DFT results

Formula	Space group	System	Functional	Remark	Result
alpha-quartz GeO$_{2}$	P3$_{1}$21	palladium dopant on a germanium site	r²SCAN	-	nearest-neighbour distance d$_{NN}$ of Pd (neighbour: O), charge 0 1.91 Å; off-centre displacement of the Pd atom at charge 0 0.17 Å; nearest-neighbour distance d$_{NN}$ of Pd (neighbour: O), charge -1 1.96 Å; off-centre displacement of the Pd atom at charge -1 0.66 Å; nearest-neighbour distance d$_{NN}$ of Pd (neighbour: O), charge -2 2.00 Å; off-centre displacement of the Pd atom at charge -2 0.10 Å
the second intermediate in the aqueous cleavage of the V-O bond of VO(OH)2-OVO(OH)2 (a cluster model of V2O5) by H2O2 (keeping its O-O bond)	-	3 further explicit waters, etchant at 1 mol/L, a path on which the metal first binds the new group; at this point: with the bond whole and a new group other than water on the metal	ωB97M-V/SMD//B3LYP-D4	-	V-O WBO (bond to leaving group) 0.98
4H-SiC	P6$_{3}$mc	hydrogen-aluminum pair (H$_{\mathrm{i}}$–Al$_{\mathrm{Si}}$), 4H polytype, charge 0, on the Si site with 4 C at 1.88 to 1.89 Å, atom: C with 3 Si at 1.85 to 1.87 Å and 1 Al at 1.90 Å, 1.9 Å from the defect	PBEsol ΔSCF on r2SCAN geometries	such values missed their lab check	ΔE$_{B}$(C 1s) relative to the same site in the perfect lattice -0.48 eV; C 1s XPS chemical shift vs. the mean of all carbon sites in the defect-free crystal -0.51 eV
wurtzite AlN	P63mc	B on Al's site next to Li on Al's site, charge 0, spin 1, about C1 symmetry, nucleus: N with 3 Al at 1.89 to 1.90 Å and 1 Li at 2.27 Å, 3.46 Å from the atom with the most spin	r2SCAN on HSE06 geometries	-	¹⁴N quadrupole coupling constant e²qQ/h 4.70 MHz; Voronoi atomic spin population ρ 0.651 electrons